Simulation summary

compound; symmetry; case; method; result
In2GaAlSb4; Amm2; Zn_In, substitution level 1/8; r2SCAN; "lattice constant a 4.463 Å; lattice constant b 8.940 Å; lattice constant c 12.66 Å; mean distance from the doped site to its 4 nearest neighbours 2.637 Å; change in volume per atom -1.574 %"
Pt3Ag7; -; thin (110)-oriented layer, approx. thickness: 9 Å, orientation: {111} (parent cubic basis), substitution: Hg for outermost Ag; HSE06; theoretical band gap 0.00 eV
CaScAu4Al2; R-3m; neutral Au vacancy (10-fold site), 32-atom cell, from the pure elements; r2SCAN; defect formation energy 0.73 eV
Mg12Ag2AlGa; Cmmm; -; PBEsol; mean distance from Ga to its 12 nearest neighbours 2.973 Å